First-principles data

crystal & case & functional & result \\
\hline
(111) surface of copper, initially bare, with 1.5 bromine atoms added per square nanometer & recoil ejection of Br from the surface, 3.488 eV Br recoil perpendicular to and away from the surface, outermost site, 3 Br–Cu surface bonds, cell area 0.66 nm², 0 K, one run & r2SCAN molecular dynamics & restoring force F acting on the recoiling Br atom at 21.04 fs 1.67 eV/Å; restoring force F acting on the recoiling Br atom at 39.23 fs 1.62 eV/Å; restoring force F acting on the recoiling Br atom at 65.46 fs 1.27 eV/Å; restoring force F acting on the recoiling Br atom at 92.57 fs 0.83 eV/Å; restoring force F acting on the recoiling Br atom at 134.42 fs 0.35 eV/Å \\
Si(100)-(2×1), with one Br on each dimer atom & recoil ejection of Br from the surface, kick along the outward normal to the Br atom, which has 1 Br-Si bond to the surface and is outermost, 1.18 nm² cell at 0 K, one trajectory after a recoil of 4.879 eV & r2SCAN molecular dynamics & restoring force F acting on the recoiling Br atom at 16.14 fs 2.34 eV/Å; restoring force F acting on the recoiling Br atom at 34.81 fs 2.22 eV/Å; restoring force F acting on the recoiling Br atom at 53.45 fs 1.98 eV/Å; restoring force F acting on the recoiling Br atom at 81.28 fs 1.41 eV/Å; restoring force F acting on the recoiling Br atom at 121.02 fs 0.35 eV/Å \\